r2SCAN meta-GGA predicts that an O atom (bonded to 2 In and 2 Zn; to 1 In and 2 Zn without the defect; 3.63 Å from the defect) at an O vacancy (charge 0; the missing O was bonded to 3 In; nearest metals In at 1.9 Å, In at 2.1 Å, In at 2.4 Å, Ga at 3.3 Å and Ga at 3.6 Å) in reduced-density amorphous InGaZnO<sub>4</sub> (ρ = 4.75 g cm⁻³) (remark: such values missed their lab check; a learned potential made the glass) has a ¹⁷O quadrupolar coupling constant C_Q of -2.23 MHz and a η (EFG) of 0.49.